Computed values

Calculations on a C atom (bonded to 2 H and C, and to N of the surface) of intact adsorbed C2H4 on clean (10-10) surface of AlN (adsorbate coverage of 1.08 per nm²) with PBEsol ΔSCF on r²SCAN+rVV10 geometries (remark: not checked against measurements) yield a C 1s XPS chemical shift referenced to the C atom bonded to C and 2 H in the free C2H4 molecule of -0.81 eV.

Calculations on the etch step (*N)2(*NH)SiF + H2O(g) → (*N)2SiF(OH)···*NH2 (H2O adding across the Si-N back bond (to *NH); biaxially strained by +4%) on β-Si3N4(0001) with 6.0 NH2 and 6.0 NH per nm² (1.62 nm² cell) with transition-state theory on rev-vdW-DF2//r²SCAN+rVV10 (remark: r2SCAN+rVV10 missed its lab check on barriers) yield a log10(r/s⁻¹) for barrier crossing per vacant site from the gas at 1 Torr and 25 °C of -15.2, a log10(r/s⁻¹) for barrier crossing per vacant site from the gas at 1 Torr and 250 °C of -8.0, a log10(r/s⁻¹) for barrier crossing per vacant site from the gas at 1 Torr and 600 °C of -4.1, a log10 of the rate constant in s⁻¹ for reaction from the adsorbed state at 25 °C of -11.9, a log10 of the rate constant in s⁻¹ for reaction from the adsorbed state at 250 °C of -2.3 and a log10 of the rate constant in s⁻¹ for reaction from the adsorbed state at 600 °C of 2.7.